BEEF-vdW run on V2Ag3Au5 (space group Amm2) (remark: doubtful: the cell and its end members may not have kept one structure) finished: ΔE_mix vs. I4/mmm VAu4 and I4/mmm VAg4 = -14.63 meV per atom
mBEEF run on Ga2SbS4 (space group I4/m), +0.8% (001) biaxial strain finished: V/N = 26.0 Å^3/atom